PBEsol+DMFT run on TaNbV2O6 (R3), W substituting for V (site 1 of 2), 1 in 8 finished: largest long-lived d-shell local moment in the paramagnetic state = 2.609 μB, max. d-shell μ_inst = 2.786 μB
PBEsol+DMFT run on ZrCrGe (P-62m) finished: largest long-lived d-shell local moment in the paramagnetic state = 1.795 μB, max. d-shell μ_inst = 2.659 μB, mass enhancement factor = 3.070
PBEsol+DMFT run on MnIrCoAl(1 1 0) slab (F-43m), film thickness 10.3 Å finished: largest long-lived d-shell local moment in the paramagnetic state = 3.710 μB, max. d-shell μ_inst = 3.850 μB
PBEsol+DMFT run on MgCo (Fd-3m), N_i^0 center, 24-atom supercell finished: largest long-lived d-shell local moment in the paramagnetic state = 0.716 μB, max. d-shell μ_inst = 1.531 μB
PBEsol+DMFT run on Heusler TiFe2Al, Vac_Al^0 center, 32-atom supercell finished: largest long-lived d-shell local moment in the paramagnetic state = 0.911 μB, max. d-shell μ_inst = 1.908 μB
PBEsol+DMFT run on MnSi2 (I4/mmm) finished: largest long-lived d-shell local moment in the paramagnetic state = 0.822 μB, max. d-shell μ_inst = 1.930 μB
PBEsol+DMFT run on Y6MnSn2 (P-62m), (10-10) surface, 7.0 Å film finished: largest long-lived d-shell local moment in the paramagnetic state = 2.430 μB, max. d-shell μ_inst = 3.055 μB, mass enhancement factor = 1.998
PBEsol+DMFT run on FePt5Zn4 (P4/mmm) finished: largest long-lived d-shell local moment in the paramagnetic state = 2.805 μB, max. d-shell μ_inst = 2.955 μB
PBEsol+DMFT run on LiSrCuF6 (P312), O_F center, 1 in every 18 substituted finished: largest long-lived d-shell local moment in the paramagnetic state = 1.798 μB, max. d-shell μ_inst = 1.845 μB
PBEsol+DMFT run on FeAs4(0 0 1) slab (C2/m), film thickness 4.6 Å finished: largest long-lived d-shell local moment in the paramagnetic state = 0.618 μB, max. d-shell μ_inst = 1.726 μB, mass enhancement factor = 1.617
PBEsol+DMFT run on RuFeP2 (Pmc2_1) finished: largest long-lived d-shell local moment in the paramagnetic state = 0.259 μB, max. d-shell μ_inst = 1.642 μB, mass enhancement factor = 1.368
PBEsol+DMFT run on Zr3Ti3GeSi2 (P31m), Vac_Ti^0 center, 27-atom supercell finished: largest long-lived d-shell local moment in the paramagnetic state = 0.221 μB, max. d-shell μ_inst = 1.637 μB